Calculated properties

orthorhombic CN<sub>4</sub>Si<sub>2</sub> in Aea2, Be<sub>C</sub> defect by G₀W₀@r²SCAN + r²SCAN relaxation energies (remark: an unsure finite-size correction; the host's gap may be too narrow; not converged with the cell's size; not checked against measurements) → transition level above valence band (+4/+3) 1.17 eV
cluster of 2 indium atoms on hydroxylated monoclinic HfO<sub>2</sub>(-111) with terminal and bridging OH densities of 2.3 and 2.3 per nm², most stable structure located, not reacted with the substrate by r²SCAN+rVV10 (remark: this method missed its lab check) → binding energy per atom against isolated adatoms (positive if bound) 0.12 eV, energy to detach one atom as an isolated adatom 0.24 eV, binding energy per atom against free atoms (positive if bound) 1.73 eV
quartz (O<sub>2</sub>Si) in P3<sub>2</sub>21, Cd<sub>Si</sub> defect, charge +2, spin 2, about C2 symmetry, nucleus: Si with 4 O at 1.58 to 1.68 Å, 1.68 Å from the atom with the most spin, mean of 4 alike by DD-PBE0 on HSE06 geometries (remark: a lower, rearranged state exists; the ground state is unsure) → net spin on the atom (in its Voronoi cell) -0.011 electrons
the reaction 2 Ni(dmap)2(g) + SiH2I2(g) → Ni2Si(s) + 2 Hdmap(g) + 2 CH3N(CH3)CH2C(CH3)O(g) + H2(g) + I2(g), Hdmap: 1-dimethylamino-2-propanol, dmap: 1-dimethylamino-2-propoxide by ωB97M-V with measured sublimation enthalpies and rev-vdW-DF2's formation energy of the solid (remark: this method missed its lab check) → reaction enthalpy at 298 K -0.53 eV
zinc-blende GaP, (Cd<sub>Ga</sub> + Cd<sub>Ga</sub>) complex, global-minimum configuration found for each charge state by r2SCAN meta-GGA (remark: the pair may not be bound; not checked against measurements) → relaxation volume (charge -2, Fermi level at the valence band top) 18.4 Å³, relaxation volume (charge -2, Fermi level at the conduction band bottom) 24.5 Å³, slope of the formation energy with tensile biaxial strain in the (001) plane (charge -2, Fermi level at the valence band top, minimum over orientations) -121 meV/%, slope of the formation energy with tensile biaxial strain in the (001) plane (charge -2, Fermi level at the valence band top, maximum over orientations) -104 meV/%, slope of the formation energy with tensile strain under uniaxial stress along [110] (charge -2, Fermi level at the valence band top, minimum over orientations) -60 meV/%, slope of the formation energy with tensile strain under uniaxial stress along [110] (charge -2, Fermi level at the valence band top, maximum over orientations) -47 meV/%
amorphous In-Ga-Zn oxide (In:Ga:Zn = 2:1:3), O atom (bonded to 2 Ga and 1 Zn; 2.94 Å from the defect) at interstitial H (charge -1; as H on metal; nearest metals Zn at 1.7 Å, Ga at 1.8 Å, In at 2.6 Å, Ga at 3.0 Å and Zn at 3.0 Å) by r2SCAN meta-GGA (remark: such values missed their lab check; a learned potential made the glass; usually not the lowest form at this charge) → quadrupole coupling C_Q of ¹⁷O 5.55 MHz, field-gradient asymmetry η 0.44
gaseous SiMe2(OtBu), name: (tert-butoxo)dimethylsilicon by binary-encounter-Bethe (BEB) theory on G0W0 levels//ωB97X-D3(BJ) (remark: this method missed its lab check) → peak total electron-impact ionization cross section 23.4 Å²
a bilayer of MoSSe (S-Mo-Se from the bottom) on MoSSe (Se-Mo-S from the bottom) midway between AbA BcB and AbA CaC stacking, at +4% biaxial strain, sites lettered from the bottom, anions in capitals by DFT-LDA (remark: not checked against measurements; rough, as the gap is nearly or fully closed) → energy relative to AbA BcB stacking 23.54 meV per unit cell, interlayer spacing between the facing atomic planes 2.915 Å